Crystal, Space group, Case, Method, Remark, Result
ZnHf4GeC2, "P-6m2, no. 187", "Ta at the Hf position (Ta_Hf) (site 2 of 2), sublattice concentration 1/16", PET-MAD-S 1.6 (machine-learned potential), -, substitutional energy 0.3 eV
ZrLaBa2O6, "C2/m, no. 12", "neutral vacant Ba site (Vac_Ba), 30 atoms per supercell, pure elements as reference", HSE06, doubtful: it includes the strain energy of another functional's geometry, formation enthalpy 6.8 eV
Mg9Si5, "P6_3/m, no. 176", "Mn at the Mg position (Mn_Mg) (4-fold site), sublattice concentration 1/18", HSE06, -, DOS within ~0.4 eV of EF 0.056 states/eV per atom; spin polarisation near the Fermi level -15.45 %; net spin magnetic moment per cell 4.979 μ_B; largest local spin magnetic moment μ_spin 4.373 μ_B
Ni5Cu4, I4/mmm, "neutral Cu-on-Ni antisite (next to 6 Cu and 6 Ni), 27-atom cell, Ni-rich", PBEsol, -, formation enthalpy -0.2 eV
Sn4AuPt2, "R-3m, no. 166", "Ga at the Sn position (Ga_Sn) (6-fold site), sublattice concentration 1/16", HSE06, -, DOS within ~0.4 eV of EF 0.288 states/eV per atom
AgCuCs4As2, "C2/m, no. 12", -, PBEsol, -, bulk modulus B0 18 GPa
HfY2CaAs4, "P2/m, no. 10", "neutral vacant As site (Vac_As) (next to 2 Ca, 1 Hf and 3 Y), 32 atoms per supercell, pure elements as reference", PBEsol, -, formation enthalpy 2.6 eV
NiPt2Fe, "P4mm, no. 99", "Al at the Fe position (Al_Fe), sublattice concentration 1/8", PBEsol+DMFT, -, maximum long-time d-shell magnetic moment in the paramagnetic phase 2.638 μ_B; max. instantaneous d moment 2.840 μ_B
NiVSrAs2, "I-4m2, no. 119", "neutral vacant vanadium site (Va_V), 25-atom simulation cell", r2SCAN, -, DOS within ~0.4 eV of EF 0.489 states/eV per atom; spin polarisation near the Fermi level 4.17 %; net spin magnetic moment per cell 3.584 μ_B; largest local spin magnetic moment μ_spin 1.185 μ_B
Ga2Sr3O6(101), "I4/mmm, no. 139", film thickness 11.3 Å, r2SCAN, -, E_vac − E_CBM 3.1 eV
HfCs2BrI5, "I4mm, no. 107", "S at the Br position (S_Br), sublattice concentration 1/4", PBEsol, -, computed largest energy gap near the Fermi level 1.921 eV; computed E_LUMO − E_HOMO 0.000 eV
Pd2CuAl, I4/mmm, "(100) surface, 10.0 Å film", r2SCAN, -, average nearest-neighbor distance 2.584 Å; extent of the slab's atomic coordinates along the surface normal 8.062 Å; minimum atomic pair distance r_min 2.558 Å